According to PET-OMAD-S (machine-learned potential), TiPdGe (P4/nmm) (remark: without LO-TO splitting) has a maximum zone-center phonon frequency (no LO-TO splitting) of 333 1/cm.